formula & space group & case & method & remark & result \\
\hline
(001)-oriented monoclinic HfO$_2$ after surface hydroxylation (7.6 × 10¹⁴ OH/cm² in bridging sites) & - & intact adsorbed H2O, coverage 0.95 per nm² & r2SCAN on r2SCAN+rVV10 geometries & - & adsorbate-induced vacuum level shift relative to the adsorbate-free surface -0.25 eV \\
amorphous indium-gallium oxide (3:1 In:Ga) & - & O atom (bonded to 4 In at 2.09 to 2.29 Å), defect-free, quenched sample 5 & r2SCAN & such values missed their lab check; a learned potential made the glass & ¹⁷O C_Q -1.48 MHz; quadrupole asymmetry parameter η 0.42 \\
Al3Y & P63/mmc & randomly placed Y vacancies, 6.2 per 100 lattice sites, or 25% of the Y sites, atoms at rest, averaged over directions & PBEsol + Kubo-Greenwood & a cell changed shape, which a film might not allow & residual (zero-temperature) resistivity 77.0 μΩ·cm; specific residual resistivity of the defects ρ$_0$/c 12 μΩ cm per % of sites \\
tetragonal TiSrO$_3$ & - & Rh dopant on a Ti site (RhTi), charge 0, spin 1/2, about C1 symmetry, nucleus: Rh with 6 O at 1.93 to 2.01 Å, part of the defect and with the most spin & r2SCAN on HSE06 geometries & transition-metal guests' couplings missed their lab check; some of the distortion may be the host's own; the orbital term is left out, and may be large & isotropic ¹⁰³Rh hyperfine coupling a 40.5 MHz; anisotropic ¹⁰³Rh hyperfine constant b (A∥ = a + 2b) 20.2 MHz \\
reaction Ni(CH2CHCH2)(Cp)* → Ni(CH2CCH2)(Cp)* + H* on Si-terminated NiSi2(111) precovered with 2.6 N(CH3)2 per nm² & - & 1.15 nm² cell & rev-vdW-DF2 & this method missed its lab check on clean surfaces' barriers; the clean surface's value is doubtful; it binds differently on the clean surface & TS energy shift, covered minus clean surface, gas-referenced 1.12 eV \\
(Be, Ti)-codoped w-GaN with Be on 16.7% and Ti on 16.7% of cation sites & - & stress-free, one quasi-random Ga32Be8Ti8N48 cell, lowest unconstrained path found for polarization reversal in 48 formula units & r2SCAN & not checked against measurements & activation barrier for ferroelectric switching 88.2 meV per formula unit \\
Ru at the (221)[1-10] Σ9 STGB of fcc Ir & - & substituting for Ir, 1.13 solute atoms per nm² & PBEsol + spin-orbit coupling + Landauer transport & the same calculation in r2SCAN missed its lab check on pure metals' clean boundaries; may not be converged & RA_doped − RA_clean 0.009 fΩ m²; RA product 0.681 fΩ m²; average reflection probability R 56.1 %; Landauer conductance per unit area 0.8229 ×10¹⁵ S/m² \\
monoclinic ZrO$_2$ & No. 14 & Y–vacancy defect pair (YZr–VO), charge -1, on the O site with 3 Zr at 2.05 to 2.16 Å & r2SCAN & such values missed their lab check & initial-state O 1s core-level shift ΔE$_B$ with respect to the perfect crystal for the atom at 3.3 Å from the defect centre -0.14 eV; initial-state O 1s BE shift vs. pristine bulk (one atom at 3.4 Å from the defect center, lower-valued of 2 distinct environments there) -0.26 eV; O 1s BE(defective) − BE(pristine), initial state only, single atom, higher-valued of 2 kinds of site at 3.4 Å from the defect centre -0.18 eV; initial-state O 1s core-level shift ΔE$_B$ with respect to the perfect crystal for the atom at 3.5 Å from the defect centre -0.06 eV; initial-state chemical shift of the O 1s binding energy with respect to the defect-free host, averaged over 2 atoms located 3.6 Å from the center of the defect -0.11 eV \\
clean Mo(110) surface & - & band of the bend of CH bonded to two C and two Mo (mixed with the bend of CH bonded to two C and Mo; C-C stretch of CH bonded to two C and Mo; the 4th highest in wavenumber of 7 such; 2 modes per cell) at the reacting site before the step C5H5* + H* → CpH (earlier: CpH dissociates at a bond to H), 1.1 nm² cell & r2SCAN+rVV10 & - & share of the assigned vibration in the band 50 % \\
hydroxylated wurtzite ZnO(0001), with 5.6 bridging OH per nm² & - & ordered monolayer of the silanetriol C6H8O3Si (O-H* + R-Si(OH)3 → O-Si(OH)2R* + H2O, R = phenyl), 3.7 molecules per nm², 2 per cell & BEEF-vdW on rev-vdW-DF2 geometries & not checked against measurements; the polar slab has an unscreened field; the silanes aren't cross-linked; protons moved, so the layer isn't quite the equation's product; includes a rearrangement of the surface & SAM formation energy per molecule vs the unfunctionalized surface and gas-phase precursor (negative if exothermic) -1.44 eV \\
atomic H adsorbed on Si-terminated MnP-type RhSi(011) (axes b < a < c) precovered with 15.2 H per nm² & - & 1.58 nm² cell & rev-vdW-DF2 & this method missed its lab check on clean surfaces & energy of formation from H$_2$(g) 0.07 eV; adsorption energy difference from the bare surface (positive if weaker) 0.35 eV \\
free-standing (101) slab of tetragonal (P42/nmc) HfO$_2$ with 6 cation layers & - & indexed on a 3.6 × 3.6 × 5.2 Å cell, with 2 H2O taken up on each face, doped with 2 La for Hf and 1 O vacancy per 45 Å² cell, dopants in the outermost cation layer at the face with the lower vacuum level before doping & one-shot HSE06 on r2SCAN+rVV10 orbitals and geometries & not checked against measurements; includes the doped film's leaving its phase; includes a lasting rearrangement of the host & energy to incorporate lanthanum from hexagonal La$_2$O$_3$ while expelling monoclinic HfO$_2$ -0.774 eV per La \\
interstitial H in amorphous Ga-Zn oxide (Ga:Zn = 1:1) & - & 162-atom sample no. 5, Fermi level at the conduction band minimum, against ½H2 & DD-PBE0 & a learned potential made the glass; the activation energy is too high, to judge by measurements & ΔE$_f$(min) + ΔE$_m$(long-range) for charge state +1 1.25 eV \\
amorphous mixed oxide of indium, gallium and zinc in the atomic proportions 1:3:6 & - & O atom (bonded to 2 In and 2 Zn; 3.38 Å from the defect) at an O vacancy (charge +2; the missing O was bonded to 1 Ga and 3 Zn; nearest metals Zn at 2.0 Å, Zn at 2.0 Å, Ga at 2.2 Å, Zn at 2.8 Å and Ga at 3.0 Å) & HSE06 on r2SCAN geometries & such values missed their lab check; a learned potential made the glass; includes a lasting rearrangement of the glass & ¹⁷O C_Q 1.38 MHz \\
amorphous gallium-zinc oxide (5:1 Ga:Zn) & - & Ga atom (bonded to 4 O; 3.75 Å from the defect) at interstitial H (charge -1; as a hydroxyl; nearest metals Ga at 2.3 Å, Zn at 2.4 Å, Ga at 2.6 Å, Ga at 3.1 Å and Zn at 3.2 Å) & r2SCAN & not checked against measurements; a learned potential made the glass; metals trap two of the electrons; without the cell's charged background, about 0.2 eV higher per unit of positive charge; with the core hole its sign may differ & ΔE$_B$(Ga 1s, initial state) with respect to the pristine-film Ga average -0.11 eV; Ga 1s BE shift (initial state only, same atom, defective minus pristine) -0.09 eV \\
InP & No. 216 & Cu_In at the perfect screw dislocation, Burgers vector 1/2⟨110⟩, line along ⟨110⟩, core structure: glide set, reconstructed with a double period, one defect per 16.7 Å of line & dielectric-dependent r2SCAN hybrid on r2SCAN geometries & the same calculation in r2SCAN missed its lab check in Si & segregation energy from the bulk (charge state -2) to the dislocation core (charge state 0), Fermi level at mid-gap, sign chosen so that positive means attraction 1.50 eV \\